First-principles data

DFT-PBE gives NaGaO2 (P4/mmm) an enthalpy of formation of -1.31 eV/atom.

rev-vdW-DF2 predicts that InBNAs (P3m1, trigonal) has an enthalpy of formation of -0.07 eV/atom.